First-principles data

Crystal, Space group, Case, Method, Remark, Result
HfNi8, I4/mmm, "(110) surface, 10.7 Å film", PBEsol, -, work function 4.89 eV
CrMnSb₂O₈, No. 65, "neutral Mn-on-Sb antisite (MnSb), pure-element reservoirs, 24-atom supercell", TM, not the ground state; doubtful: it includes the strain energy of another functional's geometry, formation energy -0.47 eV